DFT results

r2SCAN+U predicts that PaCrAsO6 in P-31c has a number of 4s electrons per arsenic atom in filled states of 1.3, a DOS-weighted average of E − E_F over occupied As 4s states of -8.95 eV, a number of 4p electrons per arsenic atom in filled states of 1.4, a DOS-weighted average of E − E_F over occupied As 4p states of -6.61 eV, a number of 2p electrons per oxygen atom in filled states of 4.7 and a DOS-weighted average of E − E_F over occupied O 2p states of -4.14 eV. r2SCAN predicts that BiPt6Pd5 in Immm has a number of 4d electrons per palladium atom in filled states of 9.3, a DOS-weighted average of E − E_F over occupied Pd 4d states of -2.68 eV, a number of 5d electrons per platinum atom in filled states of 9.0, a DOS-weighted average of E − E_F over occupied Pt 5d states of -2.95 eV, a number of 6s electrons per bismuth atom in filled states of 1.7 and a DOS-weighted average of E − E_F over occupied Bi 6s states of -11.51 eV.